r2SCAN gives HfTa2C3 in Immm, orthorhombic an E_form of -0.85 eV per atom.
r2SCAN predicts that Sc3Ni2Zn3 in Cmcm, orthorhombic has an E_form of -0.38 eV per atom.